Relaxed structures from a DFT study of the reaction Si3H8* → SiH3SiHSiH3* + H* on Si-terminated TaSi2(10-12) precovered with 3.9 N(CH3)2 per nm²

They can include metastable forms and reference structures, such as a clean host or a free molecule. Learned potentials proposed many of the starting structures, and made any amorphous part.

A slab (C12H36N6Si60Ta27), relaxed in rev-vdW-DF2 with the first 45 atoms held:
141
Lattice="14.3049 0 0 -4.6427 10.6756 0 0 0 25" pbc="T T F"
Si 10.787 1.638 6
Si 6.519 2.264 6.038
Si -0.298 5.197 6
Si 9.74 5.822 6.038
Si 2.923 8.755 6
Si -1.344 9.381 6.038
Si 13.721 0.529 6.488
Si 2.636 4.087 6.488
Si 5.857 7.646 6.488
Ta 8.317 0.564 6.88
Si 4.068 1.101 6.86
Ta 11.538 4.123 6.88
Si 7.289 4.66 6.86
Ta 0.454 7.681 6.88
Si 10.509 8.218 6.86
Ta 0.257 3.004 7.31
Ta 3.478 6.563 7.31
Ta 6.698 10.121 7.31
Ta 1.67 0.107 7.74
Ta 4.891 3.665 7.74
Ta 8.112 7.224 7.74
Si 9.069 3.049 7.759
Si -2.015 6.607 7.759
Si 1.205 10.166 7.759
Si 12.182 1.921 8.132
Si 1.098 5.48 8.132
Si 4.319 9.038 8.132
Si 6.761 2.045 8.581
Si 2.493 2.671 8.62
Si 9.981 5.604 8.581
Si 5.714 6.229 8.62
Si -1.103 9.162 8.581
Si 8.935 9.788 8.62
Si 9.695 0.936 9.069
Si -1.389 4.494 9.069
Si 1.831 8.053 9.069
Si 0.042 1.508 9.442
Si 3.263 5.067 9.442
Si 6.483 8.625 9.442
Ta 4.291 0.971 9.461
Ta 7.512 4.53 9.461
Ta 10.733 8.088 9.461
Ta 10.536 3.411 9.891
Ta -0.548 6.97 9.891
Ta 2.672 10.528 9.891
Ta 11.956 0.526 10.313
Si 5.056 3.469 10.304
Ta 0.871 4.085 10.287
Si 8.273 7.01 10.307
Ta 4.086 7.636 10.291
Si -2.802 10.566 10.335
Si 8.179 2.324 10.685
Si 11.417 5.875 10.688
Si 0.314 9.404 10.712
Si 12.793 3.146 11.14
Si 1.682 6.658 11.174
Si 4.926 10.2 11.178
Si 2.678 2.461 11.291
Si 5.924 6.042 11.273
Si 9.144 9.583 11.294
Si 5.658 1.414 11.723
Si 8.892 4.915 11.696
Si -2.149 8.491 11.744
Ta 0.281 1.423 11.999
Ta 3.503 5.004 11.976
Ta 6.72 8.517 12.044
Si 10.39 1.923 12.197
Si -0.693 5.482 12.177
Si 2.529 9.031 12.157
Ta 9.806 7.323 12.341
Ta 3.371 0.247 12.39
Ta 6.563 3.816 12.356
Ta 7.947 0.915 12.802
Si 12.164 0.187 12.927
Si 1.128 3.932 12.874
Ta 11.127 4.476 12.872
Si 4.307 7.485 12.905
Ta 0.147 7.999 12.944
Si 4.221 2.839 13.173
Si 7.431 6.219 13.227
Si 12.682 2.436 13.425
Si -3.743 9.89 13.383
Si 8.823 3.312 13.586
Si -2.201 6.857 13.583
Si 1.051 10.359 13.594
Si 2.026 6.299 13.827
Si 4.993 9.867 13.827
N 3.873 1.921 14.688
H 1.774 2.11 14.738
N 12.122 3.425 14.836
H -0.529 4.738 14.95
N 0.667 9.225 14.995
N -4.122 9.827 15.117
H 5.957 1.794 15.155
H 10.602 1.987 15.221
H 4.537 5.71 15.18
H -1.385 9.749 15.191
H 0.004 1.193 15.253
H 6.566 7.918 15.312
H 2.729 8.816 15.335
C 2.621 2.084 15.431
H 10.636 7.788 15.439
N 2.461 5.949 15.499
N 5.312 9.598 15.53
C -1.229 4.223 15.618
C 4.993 1.976 15.652
C -0.108 0.257 15.816
C 11.23 2.703 15.767
C -0.554 9.371 15.804
C 10.154 8.633 15.947
C 1.813 9.025 15.9
H 13.11 0.082 15.957
H 2.622 3.019 16.023
C 3.799 5.701 15.994
H 8.771 0.572 16.086
H 2.493 1.236 16.123
H 5.043 2.974 16.126
C 6.187 8.591 16.094
H -1.779 4.974 16.21
H 0.496 6.21 16.207
H 9.119 8.327 16.194
H -0.849 8.388 16.207
H 10.575 3.421 16.287
H -0.657 3.576 16.31
H 4.848 1.228 16.445
H 11.832 2.153 16.514
H 3.867 4.721 16.506
C 1.468 5.822 16.545
H 1.966 9.944 16.495
C 4.784 10.491 16.546
H 1.62 8.2 16.594
H 7.056 9.058 16.599
H 4.085 6.472 16.739
H -0.384 10.055 16.656
H 0.342 0.392 16.82
H 1.336 4.767 16.86
H 5.656 7.984 16.851
H -3.616 8.818 16.9
H 10.243 0.335 17.085
H 4.2 9.93 17.301
H 1.77 6.385 17.451
